When a Cr-on-Hf substitution (Cr$_{Hf}$) in monoclinic hafnium(IV) oxide (net spin 3 μB at charge -1 and 4 μB at charge -2) is calculated with DD-r2SCAN + one-dimensional multiphonon theory with HSE06 coupling (remark: one vibration describes it poorly; from an extrapolated curve; other routes probably dominate; such values missed their lab check badly, and real capture can be far faster), the electron trapping cross-section at 300 K, direct multiphonon mechanism, trap charge -1 before capture is 9.7e-18 cm².
We ran scalar-relativistic r2SCAN on an isolated pair of neutral He and Os atoms (lowest electronic state found, head-on collision, by centre-of-mass energy) (remark: not checked against measurements; lacks spin-orbit coupling, which matters here) and found that its minimum interatomic separation R$_{min}$ in a collision at 1 eV is 1.792 Å, its minimum interatomic separation R$_{min}$ in a collision at 3 eV is 1.371 Å, its minimum interatomic separation R$_{min}$ in a collision at 10 eV is 1.110 Å, its minimum interatomic separation R$_{min}$ in a collision at 30 eV is 0.895 Å and its minimum interatomic separation R$_{min}$ in a collision at 100 eV is 0.663 Å.
When defect complex of an indium vacancy and an added hydrogen atom near the a-HfO$_2$/a-In$_2$O$_3$ heterointerface (3.0 Å into the amorphous In2O3 from interface 1) is calculated with HISS (remark: one site in one model; includes a wider rearrangement of the stack; not checked against measurements), the binding energy of H relative to a free H atom (positive if bound), Fermi level at the CBM of amorphous In$_2$O$_3$ is 6.15 eV.
When the aq. reaction producing CH$_4$ + SiF(OH)$_2$(OSiH$_3$) from Si(OH)$_2$(CH$_3$)(OSiH$_3$) + HF (undissociated molecules at 1 mol/L in pure water, no explicit solvent) is calculated with ωB97M-V/C-PCM//B3LYP-D4 (remark: checked against only a few measurements), the ΔG at 25 °C is -138.0 kJ/mol.
We ran RPBE on S substituting for Cu at the coincidence interface of Al-terminated θ-CuAl2(001) with O-terminated α-quartz SiO2(0001) (one solute atom per 1.08 nm², matched at 3:5 surface cells, rotated by 15°, SiO2 strained by 3.5% and -0.4%) (remark: the same calculation in r2SCAN missed its lab check; an idealized interface, with no sites tried inside the SiO2; the partner has distorted; the conductor would break within itself first; the fracture surfaces are metastable; the bare oxygen-rich face may have a lower form) and found that its Rice-Wang change in work of separation per solute atom, solute on the CuAl$_2$ fracture surface (negative if embrittling) is 0.09 eV.
When single Ag atom on freestanding 1H-WS$_2$ monolayer with one S vacancy in the top S layer (where it lands from above, in a periodic sheet of 80 atoms) is calculated with r2SCAN+rVV10, the energy of the highest occupied state referenced to the atom-side vacuum level is -4.66 eV and the lowest unoccupied eigenvalue aligned to the electrostatic vacuum potential on the atom's side is -4.26 eV.
We ran LAK on r2SCAN geometries on an In atom (bonded to 5 O; 3.72 Å from the defect) at an O vacancy holding one H (charge -1; as H on metal; the missing O was bonded to 2 In, 1 Ga and 1 Zn; nearest metals Ga at 1.8 Å, In at 1.9 Å, Zn at 2.6 Å, In at 3.0 Å and Ga at 3.6 Å) in amorphous 1:3:2 indium-gallium-zinc oxide (remark: such values missed their lab check, which had only other elements; a learned potential made the glass; it may ionize in a larger cell; metals trap two of the electrons, and in HSE06 such forms are almost never as stable as charge +1) and found that its QCC C_Q for In-115 is -291 MHz.
When the reaction [C6H6N]* + MoO2Br2 → Br* + [C6H6N]MoO2Br at a full inhibitor layer of aniline (bound by aniline + OH* → C6H6N* + H2O; 4.5 per nm²) on amorphous Al$_2$O$_3$ with 7.2 OH/nm² (1.11 nm² cell, gas at 10 Pa) is calculated with transition-state theory on rev-vdW-DF2//r2SCAN+rVV10 (remark: not checked against measurements; from a constrained structure, not a true saddle; one patch of a glass that a learned potential made; the slab has a lower form; the top may be a constrained point on the way into the layer; with estimated vibrations), the log10 of the site-normalised net rate (s⁻¹) at 250 °C, parallel reactions not considered is -16.3, the log10 of the site-normalised net rate (s⁻¹) at 400 °C, parallel reactions not considered is -12.9 and the log10 of the site-normalised net rate (s⁻¹) at 550 °C, parallel reactions not considered is -10.7.
We ran ωB97M-V/C-PCM//B3LYP-D4 on the aqueous cleavage of the B-N bond of B(OH)2-NHBH2 (a cluster model of boron nitride) by OH⁻ (3 further explicit waters, etchant at 1 mol/L, associative path) (remark: this method missed its lab check) and found that its Gibbs energy change ΔG for forming the prereaction complex from the separated reactants at 25 °C is 0.5 kJ/mol, its Gibbs free energy of the first transition state (B-O bond formation and H transfer) relative to the separated reactants at 25 °C is 44.9 kJ/mol, its G$_{rel}$ of the intermediate (adduct, 25 °C, separated reactants as reference) is -12.3 kJ/mol, its ΔG(TS2, B–N cleavage + H transfer) vs. separated reactants at 25 °C is 77.8 kJ/mol and its Gibbs free energy change from the separated reactants to the product complex at 25 °C is -35.2 kJ/mol.
We ran ωB97X-D3(BJ) on gaseous Hguan (name: N,N'-diisopropyl-N'',N''-dimethylguanidine) and found that its length of the N–H bond is 1.009 Å.
When isopropoxodimethylaluminium adsorbed on TiN(111), with a full layer of O in the places of the next N, and H on one O in three (0.93 nm² cell) is calculated with r2SCAN+rVV10, the μ$_{cell}$(after adsorption) − μ$_{cell}$(before adsorption), positive for the positive end outward is -0.09 e Å, the Φ(with adsorbate) − Φ(without adsorbate) is 0.17 eV, the zero-point vibrational energy correction to E$_{ads}$ is 0.04 eV and the entropy of adsorption in the harmonic approximation at 250 °C and 1 bar is -187 J/(mol K).
When a N interstitial (N$_{i}$) in cubic diindium trioxide (charge 0, spin 1/2, about C1 symmetry, nucleus: O with 1 N at 1.34 Å and 2 In at 2.07 to 2.34 Å, part of the defect, 1.34 Å from the atom with the most spin) is calculated with HSE, the smallest-magnitude principal value of the ¹⁷O hyperfine tensor is 26.5 MHz, the ¹⁷O A-tensor eigenvalue of intermediate magnitude is 29.1 MHz, the ¹⁷O principal hyperfine coupling constant (largest in magnitude) is -159 MHz and the core-polarization contribution to the ¹⁷O isotropic hyperfine coupling constant is 51.7 MHz.
We ran HSE06 on r2SCAN geometries on a Zn atom (bonded to 4 O; 3.73 Å from the defect) at interstitial H (charge -1; as H on metal; nearest metals In at 1.8 Å, In at 2.3 Å, In at 2.4 Å, Zn at 2.7 Å and In at 3.4 Å) in amorphous 5:1:3 indium-gallium-zinc oxide (remark: such values missed their lab check; a learned potential made the glass; usually not the lowest form at this charge; includes a lasting rearrangement of the glass) and found that its C_Q(⁶⁷Zn) is 18.6 MHz.
When the first intermediate in the aqueous cleavage of the Si-O bond of Si(OSiH3)2(OCH3)-OSiH3 (a cluster model of SiO2) by HF with H3O⁺ (3 further explicit waters, etchant at 1 mol/L, its parts already together, associative path; at this point: adduct) is calculated with ωB97M-V/SMD//B3LYP-D4, the bond order (Wiberg) of the Si–O linkage to the departing fragment is 0.68, the IAO net charge q(Si) of the central atom is 1.91 e, the q$_{IAO}$(leaving O) is -1.00 e and the Wiberg bond index of the newly formed Si–F bond is 0.49.
We ran r2SCAN ΔSCF on r2SCAN+rVV10 geometries on an N atom (in C2H6N; bonded to 2 C, and to Si of the surface) of the adsorbed product of the step HfCp(NMe2)3 → Hf(C5H5)(NMe2)2* + NMe2* on clean (100) surface of silicon with p(2×2) ordering of buckled dimers (coverage 0.85 per nm²) (remark: its lab check passed, but had no case like this; the product may have lower forms) and found that its N 1s XPS peak position on a binding-energy scale zeroed at the adsorbate-free surface's vacuum level and calibrated with one measured line is 403.13 eV.
When a N vacancy defect (Vac$_{N}$) in β-trisilicon tetranitride (in its lowest form at each charge) is calculated with HSE (remark: not checked against measurements), the ΔE$_f$ (q = +1, E$_F$ = E$_{VBM}$) at a hydrostatic volume change ΔV/V$_0$ = -1.5% is -78 meV, the ΔE$_f$ (q = +1, E$_F$ = E$_{VBM}$) at a hydrostatic volume change ΔV/V$_0$ = +1.5% is 59 meV, the formation enthalpy change of the defect in charge state +1 with -2% equibiaxial strain in the (001) plane, Fermi energy at the valence-band edge is -259 meV, the formation enthalpy change of the defect in charge state +1 with +2% equibiaxial strain in the (001) plane, Fermi energy at the valence-band edge is 71 meV, the formation enthalpy change of the defect in charge state +1 with uniaxial loading along [100] to -1% strain, preferred orientation, Fermi energy at the valence-band edge is -27 meV and the formation enthalpy change of the defect in charge state +1 with uniaxial loading along [100] to +1% strain, preferred orientation, Fermi energy at the valence-band edge is 19 meV.
When gaseous CCl3Br (name: bromotrichloromethane) is calculated with ωB97X-D3(BJ), the energy of zero-point vibrations is 0.257 eV, the lowest normal-mode frequency (harmonic) is 196 1/cm and the highest harmonic vibrational frequency is 831 1/cm.
When an Al-on-Zr substitution adjacent to a N-on-O substitution (Al$_{Zr}$–N$_{O}$) in ordered Hf$_{0.5}$Zr$_{0.5}$O$_2$ in Pc, No. 7 (an ordered alloy, in its lowest form at each charge) is calculated with HSE (remark: not checked against measurements), the relaxation volume for q = +1, E$_F$ at the VBM is 1.3 Å³ and the relaxation volume for q = +1, E$_F$ at the CBM is 3.0 Å³.
When one Al adatom on Al(111) with substitutional Ge at x = 0.25 in the first atomic layer is calculated with GGA-PBEsol (remark: the same calculation in r2SCAN+rVV10 missed its lab check on metal adatoms; the added element's arrangement is assumed), the E$_b$ of the adatom relative to the free atom (negative = bound) is -2.952 eV.
When an O atom (bonded to 3 Ga at 1.85 to 1.87 Å) in amorphous Ga2O3 (defect-free, quenched sample 2) is calculated with r2SCAN with semicore states (remark: such values missed their lab check; a learned potential made the glass), the NQCC C_Q for ¹⁷O is 5.82 MHz.
When Ga(CH$_3$)$_3$ + SiH$_2$Cl$_2$ → GaH(CH$_3$)$_2$ + SiHCl$_2$CH$_3$ (gas-phase ligand exchange) is calculated with PW6B95-D3(BJ)//ωB97X-D3(BJ) (remark: not checked against measurements), the activation enthalpy at 298 K relative to the separated reactants on the singlet surface is 77.2 kJ/mol.
We ran transition-state theory on optB88-vdW//r2SCAN+rVV10 on MoCl5 adsorbed on a full inhibitor layer of benzenethiol (bound by PhSH → C6H5* + S* + ½ H2; 2.0 per nm²) on clean molybdenum (110) surface (1.54 nm² cell) (remark: not checked against measurements; with estimated vibrations) and found that its activation energy of non-dissociative desorption at 400 °C (Arrhenius) is 2.30 eV, its log10 of the molecular desorption rate constant in s⁻¹ at 250 °C is -4.1, its log10 of the molecular desorption rate constant in s⁻¹ at 400 °C is 0.9 and its log10 of the molecular desorption rate constant in s⁻¹ at 550 °C is 4.0.
When pyridine adsorbed on Si0.5Ge0.5(100)-(2×1), with one Cl on each dimer atom (coverage 0.82 per nm², intact) is calculated with r2SCAN+rVV10 (remark: one random arrangement of the alloy; a bond of the surface opens), the net charge of the adsorbed species by Bader partitioning is 0.19 e and the adsorption-induced vacuum level shift is -1.47 eV.
When the gas-phase dissociation VO(OMe)2⁺ → VO(OMe) + OCH3⁺ (rearranged) is calculated with ωB97M-V//ωB97X-D3(BJ) (remark: not checked against measurements; unsure, as CCSD(T) disagrees), the dissociation energy at 0 K is 2.99 eV.